Computed values

With HSE06 with spin–orbit coupling, we obtain for p-type carriers in As₈Te₉ [R3̄m] a maximum PF/τ at 300 K of 4.8 ×10¹⁰ W/(m K² s).

Calculations on Ti₂Se₃ [R3̄c] with r2SCAN with spin–orbit coupling yield a local orbital moment on Ti for spin quantisation along the a axis of -0.020 Bohr magnetons.

Calculations on CdC₆O₄Cl₂·3H₂O [C2/c] with HSE06 with spin–orbit coupling yield an intrinsic carrier concentration ni at T = 900 K of 1.9e+15 cm^-3.

With r2SCAN with spin–orbit coupling, we obtain for electrons as charge carriers in Sn₂Sb₂Te₅ [P3̄m1] (remark: The undoped crystal's own electrons and holes change the coefficient by 10 μV/K or more up to 10¹⁸ per cm³ at 300 K, up to 10¹⁹ at 600 K and up to 10²⁰ at 900 K, and the second set's often at heavier doping and lower temperature too. Those values, of which some even have their sign reversed, hang on the gap, and on giving electrons and holes the same relaxation time. r2SCAN usually makes a gap too narrow. HSE06 gives these bands a gap of 0.15 eV) a maximum PF/τ at 300 K of 18 ×10¹⁰ W/(m K² s).